Simulation summary

The (010) surface of CaCoTe2O8 (Cmmm) (ending in 2 O over CaCoTe2O4) was studied in r2SCAN+U, where its surface energy equals 0.33 J/m^2.

Within r2SCAN+U+rVV10, the (0001) surface of Ni2Ge(BO3)2 (R-3) (ending in half a plane of Ge over BO3) is found to have a surface energy of 0.13 J/m^2.

Within r2SCAN, the (110) surface plane of fcc strontium (half a layer of Sr termination above Sr) is found to have a surface energy of 0.39 J/m^2.

Within r2SCAN, the (100) surface of Sr9Cu2Zn4O14 (C2/m) (ending in O over SrO2) is found to have a surface energy of 0.69 J/m^2.

Within r2SCAN, the (010) surface plane of SnGe₃O₈ (Immm) (2 O termination above SnGe₃O₄) is found to have a surface energy of 1.19 J/m^2.

The (101̄1) surface plane of Ag₆ZrF₁₂ (R3̄) (F termination above AgF) was studied in r2SCAN, where its surface energy equals 0.35 J/m^2.

Within r2SCAN, the (101̄4) surface plane of NaInS₂ (R3̄m) (S termination above NaIn) is found to have a surface energy of 0.34 J/m^2.

Within r2SCAN, the (101̄2) surface plane of NiIrF₆ (P3̄1c) (2 F termination above 2 F) is found to have a surface energy of 0.61 J/m^2.

The (100) surface plane of Tb₃Cu₃Sb₄ (I4̄3d) (half a layer of Tb₂Cu₂ termination above 2 Sb) was studied in r2SCAN, where its surface energy equals 1.23 J/m^2.

Within r2SCAN, the (100) surface plane of Co₅Ni₄ (I4/mmm) (half a layer of CoNi₂ termination above Co₂Ni) is found to have a surface energy of 2.66 J/m^2.

The (010) surface plane of zinc metaborate (C2/c) (Zn termination above 2 O) was studied in r2SCAN, where its surface energy equals 0.76 J/m^2.

The (101) surface plane of La₂BiCuS₅ (Pnma) (half a layer of S termination above S) was studied in r2SCAN, where its surface energy equals 0.70 J/m^2.

Within r2SCAN, the (112̄0) surface plane of ZnMnS₂ (P3m1) (ZnMnS₂ termination above ZnMnS₂) is found to have a surface energy of 0.54 J/m^2.

Within r2SCAN+rVV10, the (001) surface of Bi2OS2 (P4/nmm) (ending in S over Bi) is found to have a surface energy of 0.30 J/m^2.

The (111̄) surface plane of CaBi₂O₄ (C2/c) (O termination above Bi, BiO, 2 O, O and Bi) was studied in r2SCAN, where its surface energy equals 0.37 J/m^2.

The (102̄) surface plane of G-lanthanum disilicate (La termination above 2 O) was studied in r2SCAN, where its surface energy equals 0.82 J/m^2.

The (001) surface plane of SrPtAl₂ (Cmcm) (Al termination above SrPt) was studied in r2SCAN, where its surface energy equals 1.17 J/m^2.

Within r2SCAN+rVV10, the (110) surface plane of Ca₃PI₃ (I4₁32) (half a layer of Ca₂I₄ termination above PI₃) is found to have a surface energy of 0.41 J/m^2.

Within r2SCAN+rVV10, the (0001) surface of Ga2SeS (P-3m1) (ending in S over Ga) is found to have a surface energy of 0.13 J/m^2.

Within r2SCAN, the (001) surface plane of anhydrite (calcium sulfate) (O termination above CaSO₂) is found to have a surface energy of 0.43 J/m^2.

The (101̄) surface plane of SrRhSi₂ (P2₁/m) (Sr termination above Rh) was studied in r2SCAN, where its surface energy equals 1.09 J/m^2.

Within r2SCAN, the (101̄0) surface plane of TbAuGe (P6₃mc) (half a layer of Tb termination above AuGe) is found to have a surface energy of 1.50 J/m^2.

The (010) surface plane of molybdenum trioxide (Pc) (O termination above half a layer of O and O) was studied in r2SCAN+rVV10, where its surface energy equals 0.52 J/m^2.

The (111) surface plane of Cr₃Ga (Pm3̄n) (half a layer of Cr termination above Ga) was studied in r2SCAN, where its surface energy equals 1.93 J/m^2.

Within r2SCAN, the (100) surface plane of Pd₅SnP (P4/mmm) (half a layer of Pd₂Sn termination above Pd₃P) is found to have a surface energy of 1.29 J/m^2.

The (010) surface of Co3Ge4 (C2/m) (ending in Co3Ge4 over Co3Ge4) was studied in r2SCAN, where its surface energy equals 1.50 J/m^2.

The (010) surface plane of Ca₄Hf₄O₁₁ (Pm) (half a layer of Ca₂O termination above 2 O) was studied in r2SCAN, where its surface energy equals 1.29 J/m^2.

The (010) surface of IrSn4 (Ccce) (ending in 2 Sn over Ir) was studied in r2SCAN, where its surface energy equals 0.65 J/m^2.

The (001) surface plane of monoclinic potassium erbium tungstate (O termination above O, O and O) was studied in r2SCAN, where its surface energy equals 0.77 J/m^2.

Within r2SCAN, the (001) surface plane of TaNb₄Se₂S₂ (C2/m) (Se termination above Nb) is found to have a surface energy of 0.75 J/m^2.

Within r2SCAN, the (010) surface plane of Li₂CdSiO₄ (Pmn2₁) (Li₂O₂ termination above O) is found to have a surface energy of 0.56 J/m^2.

The (101̄0) surface plane of Ti₂Ge (P6̄2m) (Ti termination above Ge, Ti and Ti₂Ge) was studied in r2SCAN, where its surface energy equals 2.28 J/m^2.